Calculated properties

With r2SCAN meta-GGA, we obtain for a neutral Ti-on-Nb antisite in TiNbMoGa (P4mm) (32-atom cell) an avg. 1NN radial relaxation around the defect (+ outward, − inward) of -0.010 Å and a maximum host-atom displacement of 0.028 Å.
Calculations on a Mg_{Cu} center (site 1 of 2) in orthorhombic Cu₃S₄Sb (Pmn2₁) (substitution level 1/12) with HISS yield an average DOS within approximately ±0.4 eV of the Fermi level of 0.105 states/eV per atom.